compound  symmetry  functional  result
cadmium indium selenide Cd3In2Se6  No. 146  r2SCAN+rVV10  mass density 5.46 g cm⁻³; formation energy with respect to competing phases 21 meV atom⁻¹; atomisation energy per atom 3.01 eV/atom
Li-La-Ni compound LiLaNi  No. 63  r²SCAN  mass density 4.93 g cm⁻³; formation energy with respect to competing phases 18 meV atom⁻¹; atomisation energy per atom 3.55 eV/atom; DOS at EF 0.80 per eV per atom
SrNi2GeAs  No. 107  PBEsol  mass density 6.82 g cm⁻³; formation energy with respect to competing phases 20 meV atom⁻¹; DOS at EF 0.66 per eV per atom
mercurous nitrate (HgNO3)  No. 4  r2SCAN+rVV10  mass density 5.97 g cm⁻³; formation energy with respect to competing phases 25 meV atom⁻¹; atomisation energy per atom 3.19 eV/atom